Within LAK on r2SCAN geometries, a Zn atom (bonded to 4 O; 2.76 Å from the defect) at interstitial H (charge +1; as a hydroxyl; nearest metals Ga at 2.5 Å, In at 2.6 Å, In at 2.8 Å, Zn at 2.8 Å and Ga at 2.8 Å) in InGaZnO4 in the amorphous phase (remark: such values missed their lab check; a learned potential made the glass) is found to have a ⁶⁷Zn C_Q of -28.0 MHz.